scalar-relativistic r²SCAN run on an isolated pair of neutral Ru and Hg atoms, lowest electronic state found, positive if the Hg end is positive finished: dipole moment (2.6 Å apart) = 0.35 D
r²SCAN+rVV10//rev-vdW-DF2 run on CH3NCH2 adsorbed on the Co(0001) surface (remark: the same calculation in rev-vdW-DF2 missed its lab check) finished: adsorption energy (negative if bound) = -1.68 eV, formation energy (against CH4(g), NH3(g) and H2(g)) = 1.81 eV
ωB97M-V//r²SCAN+rVV10 run on amorphous HfO2 with 6.7 OH per nm², reaction O-H* + HfCp2Me2 → O-Hf(C5H5)2Me* + CH4 (HfCp2Me2 = bis(cyclopentadienyl)dimethylhafnium) at a full inhibitor layer of acetylacetone (enol) (bound by Hacac + OH* → C5H7O2* + H2O; 3.3 per nm²), 1.19 nm² cell (remark: not checked against measurements; a surface atom is drawn up, over an unknown barrier; an unconfirmed saddle; one patch of a glass that a learned potential made) finished: transition-state energy (relative to the separated reactants) = 1.89 eV, activation barrier (from the adsorbed state) = 2.64 eV, shift of the transition-state energy by the inhibitor (inhibited less uninhibited surface, each at its best site) = 2.22 eV
r²SCAN+rVV10 run on BaTiO3(001) thin-film capacitor (polar tetragonal P4mm phase) with Rh-terminated RhAl(001) electrodes at zero bias (short circuit), 17 cation planes thick, ending in BaO, CsCl-type RhAl strained to fit the film, abrupt single-domain model (remark: not checked against measurements; the electrode is strained by up to 5.7%) finished: out-of-plane electric field in the film (negative if it opposes the polarization) = 0.1 MV/cm
r²SCAN-D4//ωB97X-D3(BJ) run on gas-phase dissociative electron attachment e⁻ + Ta(NEt)H3 → Ta(NEt)H2⁻ + H (remark: not checked against measurements; a ground state's spin is unsure) finished: thermochemical threshold energy at 0 K = 2.55 eV
PBEsol ΔSCF on HSE06 geometries run on La-doped HfO2/SiO2/Si(001), Si atom (bonded to 4 O at 1.61 to 1.64 Å; 1.2 Å into the amorphous SiO2 from the SiO2/HfO2 interface nearest the channel's lower face) in a stack (remark: atoms' shifts narrowly missed their lab check; one small model of the interface; the frozen core made Si's shifts 12% too large in test molecules; includes this model's interface dipole) finished: core-level Si 2p binding-energy shift (relative to the mean line inside the Si) = 3.44 eV, initial-state part of the Si 2p shift (relative to the mean line inside the Si) = 1.42 eV, final-state (screening) part of the Si 2p shift (relative to the mean line inside the Si) = 2.02 eV
HISS run on near-interface V_O at Si(001)/SiO2, interface model 2, 0.2 Å into the amorphous SiO2 from interface 1, at a site bonded to 2 Si (remark: one site in one model; one charge is only metastable; not converged with the cell's size; the same calculation in HSE06 missed its lab check) finished: transition level above valence band of Si (+2/+1) = -0.15 eV, transition level above valence band of Si (+2/0) = -1.00 eV
r²SCAN+rVV10 run on amorphous WO3 with 4.1 OH per nm² (a model of tungsten's native oxide), reaction OH* + Hacac → acac* + H2O (Hacac = acetylacetone (enol)), 1.46 nm² cell (remark: one patch of a glass that a learned potential made) finished: H-O distance at the transition state (a bond that the reaction forms) = 1.25 Å, W-O distance at the transition state (a bond that the reaction forms) = 2.17 Å, O-H distance at the transition state (a bond that the reaction breaks) = 1.14 Å, lower bound on the transition state's imaginary frequency = 101 cm-1
r²SCAN on r²SCAN+rVV10 geometries run on bare amorphous InGaZnO4 substrate, surface In atom (bonded to 4 O, and to Cl of the adsorbate; 1.2 Å below the adsorbate-free surface's top heavy atom) beside intact adsorbed HfCl4, coverage 0.86 per nm² (remark: one small patch, and a learned potential made the glass) finished: Bader charge of In (ground state) = 1.85 e, Bader charge of In (with the core hole, counting its charge) = 2.27 e
DFT (PBEsol) run on a single Mo adatom on one layer of pseudomorphic Ir on Ru(0001) (remark: not checked against measurements; the added element's arrangement is assumed) finished: hopping diffusion barrier in the easiest direction = 0.615 eV
r²SCAN-D4//ωB97X-D3(BJ) run on reactant complex of the gas-phase abstraction Rh(C2H4)2(acac) + CH3 → Rh(CH3C(O)CHC(CH2)O)(C2H4)2 + CH4, doublet; acac: acetylacetonate (remark: not checked against measurements) finished: enthalpy at 298 K relative to the separated reactants = -55.0 kJ/mol
rev-vdW-DF2//r²SCAN+rVV10 run on otherwise adsorbate-free Al0.25Ga0.75N(10-10) surface, reaction Mg(C5H5)2(g) + NH2* → NH(MgC5H5)* + C5H6(g) (exchange with a surface group; the two bonds swap partners) at a surface Ga atom, a neighbouring N bears H, 1.29 nm² cell (remark: not checked against measurements; a higher saddle may lie on the way; one random arrangement of the alloy; the saddle covers only a later part of the step) finished: overall barrier (largest rise from any state to a later one, desorption included) = 1.56 eV
r²SCAN on r²SCAN+rVV10 geometries run on a-Al2O3 (7.2 OH/nm²), surface Al atom (bonded to 5 O, and to N of the adsorbate; 1.9 Å below the adsorbate-free surface's top heavy atom) beside reacted Al(NMe2)3 (turned into C6H19AlN3 (with H from the slab, on Al and O)), coverage 0.90 per nm² (remark: one small patch, and a learned potential made the glass; the surface is metastable, as it has a lower form; other products may be lower) finished: Bader charge of Al (ground state) = 2.50 e, Bader charge of Al (with the core hole, counting its charge) = 2.89 e
PBE0-D3(BJ) run on gaseous SiH2(thf), thf: tetrahydrofuran finished: dipole moment = 5.91 D, HOMO energy = -5.23 eV, theoretical HOMO-LUMO gap = 4.73 eV, zero-point energy = 352.5 kJ/mol, standard entropy at 298 K = 357 J/(mol K), harmonic wavenumber of the strongest infrared band = 1960 cm-1
ωB97M-V/SMD//B3LYP-D4 with no outer waters run on aqueous [Ta(C6H5O)(OH)4(H2O)], octahedral, singlet, ligand bound by 1 phenolic O; ligand, in any protonation state: phenolate finished: intrinsic atomic orbital charge on Ta = 1.98 e, intrinsic atomic orbital charge on the phenolate ligand = -0.50 e, mean intrinsic atomic orbital charge per hydroxide ligand = -0.41 e, intrinsic atomic orbital charge on the water ligand = 0.17 e, intrinsic atomic orbital charge on the most positive H = 0.437 e
DD-r²SCAN run on Si, Ag-H pair (Ag_Si–H_i), net spin 1 μB at charge +1 and 2 μB at charge 0 (remark: the spin is unsure) finished: mass-weighted displacement ΔQ between the charge states (+1/0) = 2.05 amu^½ Å, largest displacement of an atom between the charge states (+1/0) = 0.14 Å
rev-vdW-DF2 run on coherently strained Ta on Rh(111) (remark: the same calculation in r2SCAN+rVV10 missed its lab check on wetting) finished: energy per atom to add monolayer 1 from the unstrained bulk metal (negative if it wets) = 0.19 eV, energy per atom to add monolayer 2 from the unstrained bulk metal = 0.26 eV, energy per atom to add monolayer 3 from the unstrained bulk metal = 0.48 eV, change in surface energy from the first monolayer, against the bulk metal = 0.48 J/m², binding energy per atom of the first monolayer against free atoms (positive if bound) = 8.07 eV, energy per atom to bury the first monolayer under the substrate's top layer = -0.96 eV
DFT (PBEsol) run on interfacial Co at coincident Ru(0001)/TiN(001), one solute atom per 1.01 nm², matched at 16:11 surface cells, rotated by 4.3°, TiN strained by 3.1% and -0.2% (remark: the same calculation in r2SCAN missed its lab check; an idealized interface, with no sites tried inside the TiN) finished: Rice-Wang change in the work of separation per solute atom (negative if embrittling) (solute on the Ru fracture surface) = 0.83 eV
HSE06 on r²SCAN geometries run on a-In-Zn-O (cation ratio In:Zn = 1:1), In atom (bonded to 5 O and 1 H; to 6 O without the defect; 1.97 Å from the defect) at an O vacancy holding one H (charge +1; as H on metal; the missing O was bonded to 1 In and 3 Zn; nearest metals Zn at 1.7 Å, In at 2.2 Å, Zn at 2.4 Å, Zn at 2.5 Å and In at 3.3 Å) (remark: such values missed their lab check, which had only other elements; a learned potential made the glass) finished: quadrupole coupling C_Q of ¹¹⁵In = -66 MHz
r²SCAN ΔSCF run on 4H-SiC, Ta at an interstitial site, 4H polytype, charge +3, atom: C with 3 Si at 1.86 to 1.98 Å and 1 Ta at 1.93 Å, 1.9 Å from the defect (remark: such values missed their lab check) finished: core-level C 1s binding-energy shift (relative to the same site in the perfect crystal) = 1.54 eV, core-level C 1s binding-energy shift (relative to the mean over C's sites in the perfect crystal) = 1.52 eV, initial-state part of the C 1s shift (relative to the same site in the perfect crystal) = 2.07 eV, final-state (screening) part of the C 1s shift (relative to the same site in the perfect crystal) = -0.53 eV
PBEsol + Kubo-Greenwood run on V3Si in the amorphous state, melt-quenched, atoms at rest (remark: the same calculation in r2SCAN missed its lab check on glasses; a learned potential made the glass) finished: residual resistivity = 156 μΩ cm
detailed balance with unit sticking on RPBE//rev-vdW-DF2 run on RuCl4 adsorbed on CsCl-type RuSi(110) with Ru/Si termination (remark: the same calculation in rev-vdW-DF2 missed its lab check on binding energies) finished: log10 of the desorption rate constant in s⁻¹ (200 °C) = -5.8, log10 of the desorption rate constant in s⁻¹ (300 °C) = -1.7, log10 of the desorption rate constant in s⁻¹ (400 °C) = 1.2
RPBE run on (21-32) twin interface in Ti (hcp) (remark: not checked against measurements; may depend on the cell's size) finished: work of separation = 3.05 J/m²
DFT (r2SCAN) run on Hf on Ti's site in amorphous Ti42C17N41, mean over sites (remark: not checked against measurements; a learned potential made the glass; some hops differ from the host atom's; sites were chosen for an easy hop of the host's atom) finished: binding energy to a neighbouring Ti vacancy (positive if they attract) = 0.26 eV, activation energy of the vacancy hop relative to Ti's own (barrier difference less binding) = -0.13 eV
DD-r²SCAN run on alpha-quartz SiO2, Cu at an interstitial site, net spin 1 μB at charge 0 and 0 μB at charge -1, in a metastable form at charge 0 (remark: one charge is never the lowest (negative U); such values missed their lab check) finished: vertical emission energy if radiative (electron capture at charge 0) = 3.62 eV, vertical photoionization energy (electron release from charge -1) = 6.14 eV, vertical emission energy if radiative (hole capture at charge -1) = 4.44 eV, vertical photoionization energy (hole release from charge 0) = 6.96 eV
r²SCAN+rVV10 run on vacancy of O at the 180° domain wall on (11-20) in R3c LiNbO3, the Y wall, charge +2, defect at (0.625, 0.875, 0.25) of the non-polar parent's rhombohedral cell, one defect per 82 Å² of wall (remark: not checked against measurements) finished: barrier for the same area of wall without the defect = 0.212 eV
HISS run on O-vacancy defect near the interface of an amorphous SiO2 film on amorphous InGaZnO4 (model #2), 3.0 Å into the amorphous SiO2 from interface 2, at a site bonded to 2 Si (remark: one site in one model; a metastable level in HSE06; a nearby site is lower; a lower state of another sort isn't counted; the same calculation in HSE06 missed its lab check) finished: transition level above valence band of amorphous InGaZnO4 (+1/0) = 2.41 eV
r²SCAN+rVV10 run on CH occupying one S site in an unsupported 1T-phase SnS2 monolayer (remark: such values missed their lab check) finished: transition level above valence band (+2/+1) = -0.27 eV, transition level below conduction band (+2/+1) = 2.22 eV, transition level relative to the vacuum level (+2/+1) = -7.38 eV, transition level above valence band (+1/-1) = 0.78 eV, transition level below conduction band (+1/-1) = 1.17 eV, transition level relative to the vacuum level (+1/-1) = -6.33 eV
hybrid DFT (HSE06) run on Zn2SnO4 [P4122], Si on Zn's site, on the 4c site with 4 O neighbours at a mean 1.99 Å finished: distance from the Si atom to its nearest neighbour, O (charge +2) = 1.66 Å, displacement of the Si atom from the lattice site (charge +2) = 0.03 Å
PBE0-D3(BJ) run on the gas-phase reaction P(OSiMe3)3 → P(OSiMe3)2 + OSiMe3 finished: P-O distance to the leaving ligand in the reactant = 1.632 Å, total Wiberg-Mayer bond order to the leaving ligand = 0.80, relaxed force constant of the bond that breaks = 382 N/m, Bader charge on the leaving ligand in the reactant = -0.77 e, electronic dissociation energy to unrelaxed fragments = 452 kJ/mol
r²SCAN+rVV10 run on a free-standing (001) film of 7 cation layers cut from α-PbO2-type (Pbcn) SnO2, indexed on a 4.7 × 5.7 × 5.2 Å cell, bare (remark: not checked against measurements; the k-mesh can miss a band edge) finished: electron affinity (from the bulk band edge, mean of both faces) = 6.30 eV
optB88-vdW//rev-vdW-DF2 run on MoOI3* → MoOI2* + I* on the Si-terminated Mo3Si(110) surface (remark: the same calculation in rev-vdW-DF2 missed its lab check) finished: activation barrier from the adsorbed reactant = 0.19 eV